Calculated properties

Formula	Space group	Case	Theory	Remark	Result	expt.
AgCuF3	Pnma, no. 62	(100) face, 5.5 Å thick film	WC	doubtful	net moment 0.00 μB per atom	-
Al2As2GaSb	Imm2, no. 44	point defect Si(Ga), 1/9 substitution	PBEsol+D3(BJ)	-	computed widest gap near the Fermi level 0.662 eV; computed gap between filled and empty levels 0.000 eV	-
GeHgK2Se4	I-42m, no. 121	(100) face, 4.0 Å thick film	r²SCAN	-	electron affinity 3.19 eV	-
Al4Ta2Zr	I4/mmm, no. 139	-	r²SCAN	-	lattice constant a 6.720 Å; lattice constant c 5.399 Å; density 7.642 g/cm³; mean distance to the nearest neighbour 2.683 Å; shortest distance between two atoms 2.622 Å	-
Na2CdSiSe4	I-4	-	PET-MAD-S 1.6 (machine-learned potential)	-	elastic constant C44 13.76 GPa; Poisson's ratio (Hill average) 0.372; longitudinal speed of sound in a polycrystal 3.127 km/s; transverse speed of sound in a polycrystal 1.410 km/s; elastic Debye temperature 156.3 K	-
C6Cr23	Fm-3m, no. 225	vanadium dopant on a chromium site (12-fold site), 1/23 substitution	MACE-MPA-0 (machine-learned potential)	-	substitution energy -0.23 eV	-
HgMgS3Zn	Imm2, no. 44	(100) face, 7.9 Å thick film	HSE12s	-	electron affinity 3.89 eV	-
F3Ni	R-3, no. 148	(11-20) face, 4.8 Å thick film	GGA-PBEsol	-	surface energy 0.67 J/m²	-
S2Sb6Te7	P-1, no. 2	neutral point defect S(i), 30-atom supercell, referenced to the pure elements	HSE06+D3(BJ)	doubtful: it includes the strain energy of another functional's geometry	defect formation energy -0.03 eV	-
α-Cs2CdI4	P21/m	neutral I vacancy (4-fold site), 28-atom cell	GGA-PBEsol	-	mean outward shift of the defect site's first shell of neighbours -0.519 Å; largest shift of a host atom 0.560 Å	-
AgCuGeSe3	Cc	(010) surface, 12.1 Å film	GGA-PBEsol	-	electron affinity 4.82 eV	-
MnS2	R-3m	sheet, 3 layers	LDA	-	work function 6.02 eV	-
LaMgPd2Zn	I-4m2, no. 119	neutral point defect Zn(Pd), periodic cell with 25 atoms	rev-vdW-DF2	-	density of states within about 0.4 eV of the Fermi level 0.518 states/eV per atom	-
In2SeS	Pmn21	-	r²SCAN	-	energy of formation -0.68 eV per atom	-
N4NbTa2Zr	P-6m2, no. 187	neutral point defect H(i), periodic cell with 32 atoms	MS-B86bl	-	density of states within about 0.4 eV of the Fermi level 0.236 states/eV per atom	-
C3FeLa3	Cmcm, no. 63	(110) face, 13.4 Å thick film	GGA-PBEsol	-	net moment 0.07 μB per atom	-
InO4Ta	C2/m, no. 12	(001) face, 6.6 Å thick film	N12	-	ionization potential 7.93 eV	-
Cd4HgS2Se3	Cm, no. 8	-	r²SCAN	-	mean distance from Se to its 4 nearest neighbours 2.655 Å	-
Br3ClCsH2Rb	C2, no. 5	-	r²SCAN	-	bulk modulus 12 GPa	-
AlInScY	F-43m, no. 216	(110) face, 5.0 Å thick film	rev-vdW-DF2	-	computed band gap 0.00 eV	-
Sc9Ga3O2	P-3m1	neutral Sc vacancy (13-fold site), 28-atom cell, from the pure elements	GGA-PBEsol	-	defect formation energy 1.32 eV	-
Ag2Se3Sn	Cmc21, no. 36	(010) face, 3.7 Å thick film	HSE	-	computed band gap 1.84 eV	bulk Ag2Se3Sn (phase not stated): band gap = 0.81 eV (293 K, photoelectric measurements)
AlInTe2	R3m, no. 160	(11-20) face, 10.1 Å thick film	HSE	-	computed band gap 0.67 eV	-
PbFCl-type FNdS	-	(100) face, 3.9 Å thick film	r²SCAN	-	electron affinity 4.84 eV	-